{"compound": "monoclinic HfO2", "space_group": "P21/c", "system": "Mg on Hf's site, net spin 1 μB at charge +1 and 0 μB at charge 0", "method": "r²SCAN", "remark": "the same atoms are lower as another defect; the host also self-traps holes; from an extrapolated curve; such barriers missed their lab check, and real ones can be far lower", "classical hole capture barrier at charge 0 from the configuration coordinate diagram [eV]": 0.12, "non-radiative hole-capture barrier by Marcus theory, starting from charge state 0 [eV]": 0.15}